First-principles data

| Compound | Space group | System | Method | Remark | Result |
|---|---|---|---|---|---|
| orthorhombic W₂CoB₂ | Immm | structure optimized with r2SCAN, axes chosen so that c > b > a | DFT-r2SCAN | - | resistivity–mean free path product for transport along a, constant-λ approximation 10.3 ×10⁻¹⁶ Ω m²; ρ₀λ product along b (constant mean free path approximation) 8.34 ×10⁻¹⁶ Ω m²; product of bulk resistivity and electron mean free path for current along c, with constant mean free path 14.8 ×10⁻¹⁶ Ω m²; resistivity-mean free path product ρλ in the constant-λ approximation (from the orientationally averaged conductivity) 10.6 ×10⁻¹⁶ Ω m² |
| TiSnSb | Fddd | r2SCAN structure, axes a < b < c | r²SCAN + SOC | - | resistivity–mean free path product for transport along a, constant-λ approximation 20.3 ×10⁻¹⁶ Ω m²; ρ₀λ product along b (constant mean free path approximation) 18.8 ×10⁻¹⁶ Ω m²; product of bulk resistivity and electron mean free path for current along c, with constant mean free path 28.4 ×10⁻¹⁶ Ω m²; resistivity-mean free path product ρλ in the constant-λ approximation (from the orientationally averaged conductivity) 21.8 ×10⁻¹⁶ Ω m² |
| tetragonal Mg₂Rh | I4/mmm | - | LAK | not checked against measurements | resistivity–mean free path product for transport along a, constant-λ approximation 15.2 ×10⁻¹⁶ Ω m²; product of bulk resistivity and electron mean free path for current along c, with constant mean free path 10.6 ×10⁻¹⁶ Ω m²; directionally averaged resistivity–mean free path product, constant-λ approximation 13.2 ×10⁻¹⁶ Ω m² |
| α-titanium | - | r2SCAN-relaxed structure | DFT-PBEsol | the lattice has imaginary phonons at 295 K in one or more functionals | resistivity–mean free path product for transport along a, constant-λ approximation 12.3 ×10⁻¹⁶ Ω m²; product of bulk resistivity and electron mean free path for current along c, with constant mean free path 10.1 ×10⁻¹⁶ Ω m²; resistivity-mean free path product ρλ in the constant-λ approximation (from the orientationally averaged conductivity) 11.5 ×10⁻¹⁶ Ω m² |
| SrPt3Al2 | P6/mmm | r2SCAN structure | DFT-PBEsol | - | resistivity–mean free path product for transport along a, constant-λ approximation 35.4 ×10⁻¹⁶ Ω m²; product of bulk resistivity and electron mean free path for current along c, with constant mean free path 7.52 ×10⁻¹⁶ Ω m²; resistivity-mean free path product ρλ in the constant-λ approximation (from the orientationally averaged conductivity) 15.8 ×10⁻¹⁶ Ω m² |
| orthorhombic copper germanium selenide | - | geometry optimized at the r²SCAN level, axis convention a < c < b | LAK | its Fermi surface is small, so slight doping could change this greatly; it has a gap, or nearly one, in some functional, so may be no metal | resistivity–mean free path product for transport along a, constant-λ approximation 92.1 ×10⁻¹⁶ Ω m²; ρ₀λ product along b (constant mean free path approximation) 400 ×10⁻¹⁶ Ω m²; product of bulk resistivity and electron mean free path for current along c, with constant mean free path 234 ×10⁻¹⁶ Ω m²; resistivity-mean free path product ρλ in the constant-λ approximation (from the orientationally averaged conductivity) 170 ×10⁻¹⁶ Ω m² |
| ZrVP | Pnma | r2SCAN structure, axes b < a < c | DFT-HSE06 | - | resistivity–mean free path product for transport along a, constant-λ approximation 25.2 ×10⁻¹⁶ Ω m²; ρ₀λ product along b (constant mean free path approximation) 30.0 ×10⁻¹⁶ Ω m²; product of bulk resistivity and electron mean free path for current along c, with constant mean free path 24.7 ×10⁻¹⁶ Ω m²; resistivity-mean free path product ρλ in the constant-λ approximation (from the orientationally averaged conductivity) 26.4 ×10⁻¹⁶ Ω m² |
| orthorhombic Pt₂Ga | Pmma | r2SCAN-optimized geometry with lattice parameters b < c < a | DFT-HSE06 | - | resistivity–mean free path product for transport along a, constant-λ approximation 56.5 ×10⁻¹⁶ Ω m²; ρ₀λ product along b (constant mean free path approximation) 42.8 ×10⁻¹⁶ Ω m²; product of bulk resistivity and electron mean free path for current along c, with constant mean free path 86.2 ×10⁻¹⁶ Ω m²; resistivity-mean free path product ρλ in the constant-λ approximation (from the orientationally averaged conductivity) 57.0 ×10⁻¹⁶ Ω m² |